Simulation summary

r²SCAN gives ZrGaSi2 in Pmmn a net moment of 0.0 μB/atom.
r²SCAN predicts that Pb2ReO4 in Pbam has a bulk modulus of 68 GPa.
r²SCAN gives Ca1 Co1 Cu1 Ti1 V1 in P$\bar{3}$m1 a density of 4.58 g/cm³, an energy above competing phases of 31 meV/atom, a cohesive energy of 4.19 eV/atom and a states at Fermi level of 0.67 per eV per atom.
r²SCAN gives Cu4 O1 in P6$_{3}$/mmc (remark: the magnetic order is undecided) a net moment of 0.0 μB/atom.
r²SCAN predicts that As4 Ca4 Hf1 in P$\bar{4}$3n has a net moment of 0.0 μB/atom.
r2SCAN+U predicts that FeO2 in I-42d has an energy of formation of -1.0 eV/atom.
r²SCAN predicts that As1 Cd1 K4 P1 in P2$_{1}$/m has a net moment of 0.0 μB/atom.
r²SCAN gives Ni2In-type FeNiGe a bulk modulus of 170 GPa.
r2SCAN+U gives Fe1 Mn1 O6 Sc2 in P2$_{1}$/m a bulk modulus of 186 GPa.
r²SCAN gives Mn2Fe2Tc2O9 in P-3c1 a largest atomic moment of 3.87 μB and a magnetisation of 0.00 T.
r2SCAN+U gives Cr1 Na3 O4 in Pnma a density of 2.60 g/cm³ and an energy above competing phases of -12 meV/atom.
HSE06 gives O4 V3 in I4$_{1}$md a calculated band gap of 1.6 eV.
r²SCAN predicts that Ca1 N4 Ti2 V1 in P2/c has a shear modulus of 163 GPa and a Young's modulus of 394 GPa.
r2SCAN+U predicts that CoF3 in C2/c has a bulk modulus of 35 GPa.
r2SCAN+rVV10 gives Bi1 Li5 O1 in Pnma a density of 4.26 g/cm³, an energy above competing phases of 19 meV/atom and a cohesive energy of 3.12 eV/atom.
r2SCAN+U gives MnVSiO4 in Pnma a net moment of 0.3 μB/atom.